Calculated properties

When a substitutionally disordered alloy of Sc0.5Y0.5B12 [Fm-3m, no. 225] is calculated with DFT-r2SCAN, the mean nearest neighbour distances (Sc–B) is 2.76 Å and the mean nearest neighbour distances (Y–B) is 2.77 Å.